Computed values

ωB97M-V/SMD//B3LYP-D4 with no outer waters gives the substitution step from [Si(C2H3O2)(OH)3] + C2H4O2 to [Si(C2H3O2)2(OH)2] + H2O in water (ligand, in any protonation state: acetate) (remark: not checked against measurements, and ωB97M-V/SMD's mean absolute error on binding constants is 8.1 log units) a log_10 K (25 °C) of -4.8 and a standard molar Gibbs energy of reaction at 25 °C of 27.5 kJ mol⁻¹.

ωB97M-V/C-PCM//B3LYP-D4 with no outer waters gives the substitution step from [TaO(OH)3(H2O)2] + H2O2 to [Ta(O2)(OH)3(H2O)2] + H2O in water (ligand, in any protonation state: peroxide) (remark: not checked against measurements, and ωB97M-V/SMD's mean absolute error on binding constants is 8.1 log units) a log_10 K (25 °C) of 6.6.

PBE0-D3(BJ)/SMD//B3LYP-D4 with 12 explicit outer waters predicts that the substitution step from [MoO(O2)2(H2O)2] + H2O2 to [MoO(H2O2)(O2)2(H2O)] + H2O in water (ligand, in any protonation state: peroxide) (remark: not checked against measurements, and ωB97M-V/SMD's mean absolute error on binding constants is 1.8 log units) has a log_10 K (25 °C) of -1.9.

ωB97M-V/SMD//B3LYP-D4 with no outer waters predicts that the exchange reaction C2H4O2 + [NbO(OH)4(H2O)]⁻ ⇌ H2O + [NbO(C2H3O2)(OH)3(H2O)]⁻ in aq. solution (ligand, in any protonation state: acetate) (remark: not checked against measurements, and ωB97M-V/SMD's mean absolute error on binding constants is 8.1 log units) has a log_10 K (25 °C) of 5.1 and a standard molar Gibbs energy of reaction at 25 °C of -29.0 kJ mol⁻¹.

LC-ωPBE-D3(BJ)/SMD//B3LYP-D4 with no outer waters and a literature proton hydration energy gives the complexation equilibrium [HfCl3(OH)(H2O)2] + H⁺ + Cl⁻ ⇌ [HfCl4(H2O)2] + H2O in aqueous medium (remark: not checked against measurements, and ωB97M-V/SMD's mean absolute error on binding constants is 8.1 log units) a log_10 K (25 °C) of 5.7.

r2SCAN-D4/SMD//B3LYP-D4 with no outer waters gives the aqueous equilibrium [VO2(OH)2]⁻ + C4H6O6 ⇌ [VO2(C4H4O6)(H2O)]⁻ + H2O (ligand, in any protonation state: L-tartrate) (remark: not checked against measurements, and ωB97M-V/SMD's mean absolute error on binding constants is 8.1 log units) a log_10 K (25 °C) of 2.5.

LC-ωPBE-D3(BJ)/SMD//B3LYP-D4 with no outer waters gives the exchange reaction HF + [MoF5(OH)]⁻ ⇌ H2O + [MoF6]⁻ in aq. solution (remark: not checked against measurements, and ωB97M-V/SMD's mean absolute error on binding constants is 8.1 log units) a log_10 K (25 °C) of 3.8.

PBE0-D3(BJ)/SMD//B3LYP-D4 with 12 explicit outer waters gives the substitution step from [MoF2(OH)2(H2O)2] + HF to [MoF3(OH)(H2O)2] + H2O in water (remark: not checked against measurements, and ωB97M-V/SMD's mean absolute error on binding constants is 1.8 log units) a log_10 K (25 °C) of 3.1.

PBE0-D3(BJ)/SMD//B3LYP-D4 with 12 explicit outer waters predicts that the substitution step from [TaO(OH)3(H2O)2] + CH2O2 to [Ta(CHO2)(OH)4(H2O)] + H2O in water (ligand, in any protonation state: formate) (remark: not checked against measurements, and ωB97M-V/SMD's mean absolute error on binding constants is 1.8 log units) has a log_10 K (25 °C) of 4.2.

ωB97M-V/SMD//B3LYP-D4 with no outer waters predicts that the aqueous equilibrium [Hf(OH)4(H2O)2] + C2H4O2 ⇌ [Hf(C2H3O2)(OH)3(H2O)2] + H2O (ligand, in any protonation state: acetate) (remark: not checked against measurements, and ωB97M-V/SMD's mean absolute error on binding constants is 8.1 log units) has a log_10 K (25 °C) of 5.4 and a standard molar Gibbs energy of reaction at 25 °C of -30.9 kJ mol⁻¹.

r2SCAN-D4/SMD//B3LYP-D4 with 12 explicit outer waters gives the aqueous equilibrium [Zr(OH)4(H2O)2] + H2NSO3⁻ + H⁺ ⇌ [Zr(H2NSO3)(OH)3(H2O)3] (ligand, in any protonation state: sulfamate) (remark: not checked against measurements, and ωB97M-V/SMD's mean absolute error on binding constants is 1.8 log units) a log_10 K (25 °C) of 4.7.

ωB97M-V/SMD//B3LYP-D4 with 12 explicit outer waters plus a DLPNO-CCSD(T) correction found without them predicts that the reaction of [Ti(OH)4(H2O)2] with C4H6O4 in water to give [Ti(C4H5O4)(OH)3(H2O)] and 2 H2O (ligand, in any protonation state: succinate) (remark: not checked against measurements, and ωB97M-V/SMD's mean absolute error on binding constants is 1.8 log units) has a log_10 K (25 °C) of 6.8.

ωB97M-V/C-PCM//B3LYP-D4 with no outer waters gives the substitution step from [WO2(C2H4O2)(OH)2(H2O)] + C2H4O2 to [WO2(C2H4O2)2(OH)2] + H2O in water (ligand, in any protonation state: acetate) (remark: not checked against measurements, and ωB97M-V/SMD's mean absolute error on binding constants is 8.1 log units) a log_10 K (25 °C) of -1.9.

LC-ωPBE-D3(BJ)/SMD//B3LYP-D4 with no outer waters and a literature proton hydration energy predicts that the complexation equilibrium [TaO(OH)3(H2O)2] + H⁺ + Cl⁻ ⇌ [TaCl(OH)4(H2O)] + H2O in aqueous medium (remark: not checked against measurements, and ωB97M-V/SMD's mean absolute error on binding constants is 8.1 log units) has a log_10 K (25 °C) of 11.0.

ωB97M-V/SMD//B3LYP-D4 with 12 explicit outer waters predicts that the aqueous equilibrium [SbCl3(OH)]⁻ + Cl⁻ + H⁺ ⇌ [SbCl4(H2O)]⁻ (remark: not checked against measurements, and ωB97M-V/SMD's mean absolute error on binding constants is 1.8 log units) has a log_10 K (25 °C) of -2.1 and a standard molar Gibbs energy of reaction at 25 °C of 11.9 kJ mol⁻¹.

r2SCAN-D4/SMD//B3LYP-D4 with no outer waters gives the aqueous equilibrium [RuO(H2O)5]²⁺ + NH3 ⇌ [RuO(NH3)(H2O)4]²⁺ + H2O (remark: not checked against measurements, and ωB97M-V/SMD's mean absolute error on binding constants is 8.1 log units) a log_10 K (25 °C) of 12.8.

LC-ωPBE-D3(BJ)/SMD//B3LYP-D4 with no outer waters predicts that the reaction of [Ti(OH)4(H2O)2] with C9H7NO in water to give [Ti(C9H6NO)(OH)3(H2O)] and 2 H2O (ligand, in any protonation state: 8-hydroxyquinolinate) (remark: not checked against measurements, and ωB97M-V/SMD's mean absolute error on binding constants is 8.1 log units) has a log_10 K (25 °C) of 10.3.

DLPNO-CCSD(T)/CBS//B3LYP-D4 plus ωB97M-V/SMD solvation with no outer waters gives the substitution step from [TaO(OH)3(H2O)2] + C3H7NO2 to [TaO(C3H7NO2)(OH)3(H2O)] + H2O in water (ligand, in any protonation state: L-alaninate) (remark: not checked against measurements, and ωB97M-V/SMD's mean absolute error on binding constants is 8.1 log units) a log_10 K (25 °C) of 3.4.

r2SCAN-D4/SMD//B3LYP-D4 with no outer waters and a literature proton hydration energy gives the aqueous equilibrium [Sb(OH)3] + HSO4⁻ + H⁺ ⇌ [Sb(SO4)(OH)(H2O)2] (ligand, in any protonation state: sulfate) (remark: not checked against measurements, and ωB97M-V/SMD's mean absolute error on binding constants is 8.1 log units) a log_10 K (25 °C) of -3.2.

r2SCAN-D4/SMD//B3LYP-D4 with no outer waters predicts that the substitution step from [VOF3(HF)(H2O)] + HF to [VF5(H2O)] + H2O in water (remark: not checked against measurements, and ωB97M-V/SMD's mean absolute error on binding constants is 8.1 log units) has a log_10 K (25 °C) of -6.5.

PBE0-D3(BJ)/SMD//B3LYP-D4 with 12 explicit outer waters gives the exchange equilibrium [Ge(HO2)(OH)5]^2- + H2O2 <=> [Ge(HO2)2(OH)4]^2- + H2O in aqueous medium (ligand, in any protonation state: peroxide) (remark: not checked against measurements, and ωB97M-V/SMD's mean absolute error on binding constants is 1.8 log units) a log_10 K (25 °C) of 2.6.

DLPNO-CCSD(T)/CBS//B3LYP-D4 plus ωB97M-V/SMD solvation with no outer waters predicts that the reaction of [Ti(OH)4(H2O)2] with C5H9NO2 in water to give [Ti(C5H8NO2)(OH)3(H2O)] and 2 H2O (ligand, in any protonation state: L-prolinate) (remark: not checked against measurements, and ωB97M-V/SMD's mean absolute error on binding constants is 8.1 log units) has a log_10 K (25 °C) of 8.1.

r2SCAN-D4/SMD//B3LYP-D4 with 12 explicit outer waters gives the aqueous equilibrium [Hf(OH)4(H2O)2] + H2NSO3⁻ + H⁺ ⇌ [Hf(H2NSO3)(OH)3(H2O)2] + H2O (ligand, in any protonation state: sulfamate) (remark: not checked against measurements, and ωB97M-V/SMD's mean absolute error on binding constants is 1.8 log units) a log_10 K (25 °C) of 2.2.

PBE0-D3(BJ)/SMD//B3LYP-D4 with 12 explicit outer waters predicts that the aqueous equilibrium [ZrCl(OH)3(H2O)2] + Cl⁻ + H⁺ ⇌ [ZrCl2(OH)2(H2O)2] + H2O (remark: not checked against measurements, and ωB97M-V/SMD's mean absolute error on binding constants is 1.8 log units) has a log_10 K (25 °C) of -0.2.